First-principles data

With MACE-MPA-0 (machine-learned potential), we obtain for Ni₂InAl in P4/mmm, tetragonal a lowest optical phonon frequency at Γ (imaginary shown as negative) of 71.32 cm⁻¹.

With PET-OMat-S (machine-learned potential), we obtain for BiScO₃ (bismuth scandium oxide) in R3c, rhombohedral (on the lattice of BiFeO3) a lowest optical phonon frequency at Γ (imaginary shown as negative) of 99.77 cm⁻¹.